Simulation summary

According to DFT (r2SCAN), MgTl₂Cl₄ (space group C2/m, No. 12) has an average distance between Tl and its 7 nearest neighbours of 3.263 Å.